InAl5As6 in C2; DFT-HSE06; calculated width of the largest electronic gap close to EF: 2.094 eV; calculated energy gap between occupied and unoccupied states: 2.094 eV